Calculated properties

orthorhombic Cd3HgSe2Te2 (Amm2), Te-site P (P_Te), site fraction 1/8 by DFT-HSE06 (remark: doubtful: it includes the strain energy of another functional's geometry) -> ΔE_sub 2.0 eV
hexagonal Hf6RhSn2 (P-62m), Hf-site Nb (Nb_Hf) (13-fold site), site fraction 1/18 by DFT-r2SCAN -> a-axis lattice constant 7.954 Å, lattice constant c 3.441 Å, mean distance between the dopant and its 13 nearest neighbours 3.190 Å, ΔV/V (per-atom volumes) -0.687 %
triclinic Ag2SnAsSe4 (P1), neutral missing Ag atom (V_Ag) (site 1 of 2), 32 atoms per supercell, pure elements as reference by PET-MAD-S 1.6 (machine-learned potential) -> formation energy 0.5 eV
YAgS2, (001) slab, thickness ≈ 12 Å, indices referred to the ordered cell, Te substituted for the outermost S by DFT-PBEsol -> theoretical min. direct gap 1.605 eV